First-principles data

Calculations on the gas-phase ion-pair formation e⁻ + SiCpF3 → SiF3⁻ + Cp⁺ + e⁻ with ωB97M-V//ωB97X-D3(BJ) (remark: not checked against measurements) yield a thermodynamic energy threshold E_thr at 0 K of 9.31 eV.
Calculations on a pair of neutral S and Sr atoms in vacuum (lowest-energy electronic solution found, classical scattering integral over the repulsive part of the pair potential, energy as ECM) with scalar-relativistic r2SCAN (remark: not checked against measurements) yield an elastic momentum-transfer cross section Qm at 100 eV of 4.09 Å², an elastic momentum-transfer cross section Qm at 300 eV of 2.40 Å², an elastic momentum-transfer cross section Qm at 1000 eV of 1.14 Å² and an elastic momentum-transfer cross section Qm at 3000 eV of 0.542 Å².
With r2SCAN ΔSCF, we obtain for a substitutional carbon impurity at the oxygen site (CO) in monoclinic gallium oxide (charge +4, on the O site with 3 Ga at 1.84 to 1.94 Å, atom: C with 3 O at 1.28 to 1.30 Å, part of the defect) (remark: such values missed their lab check; less sure, as charge may have moved towards the hole) a C 1s XPS chemical shift vs. interstitial C (q = +4) of -0.19 eV and a final-state screening term in ΔEB(C 1s) relative to C_i(q = +4) of 0.15 eV.
Calculations on a perovskite cell of 8 SrTiO3 units with co-substitution of 1 Sr by La and 1 Ti by Al (constant-strain, single-domain values at 0 K for one stress-free quasirandom P1 structure, pseudocubic axes ordered a ≤ b ≤ c) with DFT-PBEsol (remark: the same calculation in r2SCAN+rVV10 missed its lab check; the cell is polar, so this may be a frozen ferroelectric's response; omits the quantum motion that keeps real SrTiO3 non-polar) yield a ⟨εs⟩ of 287, an εa(0) of 328, a static permittivity in the b direction of 286 and an εc(0) of 248.